Calculated properties

1. reactant complex of the gas-phase reaction Ru(C2H5)Cp(CO)2 + Si(OH)3(Si(OH)3) → Ru(Si(OH)3)Cp(CO)2 + Si(OH)3(CH2CH3), singlet; second reactant: a molecular model of an oxygen vacancy, which is an Si-Si bond; surface modeled: silica: ωB97X-D3(BJ) Ru–C distance (bond broken in the reaction) 2.13 angstrom, Mayer bond order (MBO) of the Ru–C bond cleaved during the reaction 0.91, scissile Si–Si bond distance 2.33 angstrom, Mayer bond order of the Si-Si bond cleaved in the reaction 0.87, r(Ru–Si) for the bond made in the reaction 4.74 angstrom, Ru-Si Mayer bond order (bond formed by the reaction) 0.00
2. gas-phase ligand exchange Ru(MeCp)2 + AlCl3 → Ru(MeCp)Cl + Al(MeCp)Cl2: ωB97X-D3(BJ) d(Ru-C) for the reacting bond of reactant 1 2.16 angstrom, Mayer bond order in reactant 1 of the Ru–C bond involved in the reaction 2.42, Hirshfeld partial charge on the Ru atom of the first reactant 0.30 e, length of the reacting Al–Cl bond in the second reactant 2.07 angstrom, Al-Cl Mayer BO (reacting bond, reactant 2) 1.27, Hirshfeld charge on Al in the second reactant 0.54 e
3. the reactant complex of the gas-phase ligand exchange Ru(CH2CHCH2)2(cod) + Al(CH3)3 → Ru(CH2CHCH2)(CH3)(cod) + Al(CH2CHCH2)(CH3)2, singlet; cod: 1,5-cyclooctadiene: ωB97X-D3(BJ) Ru–C distance (bond broken in the reaction) 2.16 angstrom, Mayer bond order (MBO) of the Ru–C bond cleaved during the reaction 1.76, Al–C distance (bond broken in the reaction) 1.97 angstrom, Mayer bond order (MBO) of the Al–C bond cleaved during the reaction 1.05, r(Ru–C) for the bond made in the reaction 4.89 angstrom, Ru-C Mayer bond order (bond formed by the reaction) 0.00
4. transition state of the gas-phase reaction Ru(cyclo[CHCHCHCHN])(EtCp) + Si(NH2)4 → Ru(cyclo[CHCHCHCHN])(NH2) + Si(NH2)3(cyclo[C(CH2CH3)CHCHCHCH]), singlet path, step 1 of 2; second reactant: a molecular model of an amino group; surface modeled: silicon nitride: ωB97X-D3(BJ) Ru–C distance (bond broken in the reaction) 2.09 angstrom, Mayer bond order (MBO) of the Ru–C bond cleaved during the reaction 1.68, Si–N distance (bond broken in the reaction) 1.84 angstrom, Mayer bond order (MBO) of the Si–N bond cleaved during the reaction 0.84, r(Ru–N) for the bond made in the reaction 2.10 angstrom, Ru-N Mayer bond order (bond formed by the reaction) 0.53